{"formula": "SrFeTi(PO4)3", "sg": "R3c", "xc": "r²SCAN+U", "electric field gradient (EFG) V_zz at strontium nuclei [×10²¹ V/m²]": -14.1, "strontium electric field gradient (EFG) asymmetry parameter": 0.00, "absolute value of eQV_zz/h at the strontium nucleus [MHz]": 104, "highest nuclear quadrupole resonance frequency of strontium [MHz]": 17.3, "electric field gradient (EFG) V_zz at iron nuclei [×10²¹ V/m²]": 0.70, "iron electric field gradient (EFG) asymmetry parameter": 0.00}